Computed values

TlSbTe2 [R-3m], gap: HSE06, wavelength: 589, thickness: 500 by r2SCAN+rVV10 with independent particles and HSE06's gap, where absorption reaches 1 per μm → photon energy at which the absorption coefficient reaches 1 μm⁻¹ 0.78 eV
TlLu<sub>2</sub>AsSe<sub>2</sub> [P-3m1], gap: HSE06, wavelength: 589, thickness: 500 by r2SCAN with independent particles and HSE06's gap, where absorption reaches 1 per μm (remark: by direct transitions alone, 1.46 eV above the indirect gap) → photon energy at which the absorption coefficient reaches 1 μm⁻¹ 2.21 eV
Li<sub>5</sub>Fe<sub>3</sub>O<sub>8</sub> [F222], gap: HSE06, wavelength: 589, thickness: 500 by r2SCAN+U with independent particles and HSE06's gap, where absorption reaches 1 per μm (remark: by direct transitions alone, 0.12 eV above the indirect gap) → photon energy at which the absorption coefficient reaches 1 μm⁻¹ 2.02 eV
RbLa2CuS6 [C2/m], gap: HSE06, wavelength: 589, thickness: 500 by r2SCAN+rVV10 with independent particles and HSE06's gap, where absorption reaches 1 per μm (remark: by direct transitions alone, 0.18 eV above the indirect gap) → photon energy at which the absorption coefficient reaches 1 μm⁻¹ 1.73 eV
LaCuOS [P4/nmm], gap: HSE06, wavelength: 589, thickness: 500 by r2SCAN with independent particles and HSE06's gap, where absorption reaches 1 per μm → photon energy at which the absorption coefficient reaches 1 μm⁻¹ 3.01 eV
magnesium indium selenide [C2/m], gap: G0W0, wavelength: 589, thickness: 500 by r2SCAN+rVV10 with independent particles and G0W0's gap, where absorption reaches 1 per μm (remark: by direct transitions alone, 0.22 eV above the indirect gap) → photon energy at which the absorption coefficient reaches 1 μm⁻¹ 2.60 eV
CuGe<sub>4</sub>P<sub>3</sub> [Pc], gap: HSE06, wavelength: 589, thickness: 500 by r2SCAN with independent particles and HSE06's gap, where absorption reaches 1 per μm → photon energy at which the absorption coefficient reaches 1 μm⁻¹ 1.33 eV